First-principles data

Within PBEsol on r2SCAN geometries, Sb in solid solution in Hf (space group P6₃/mmc) (remark: the same calculation in r2SCAN missed its lab check on differences between solutes) is found to have an activation energy for vacancy-mediated diffusion at equilibrium, referenced to the most stable site of 3.07 eV.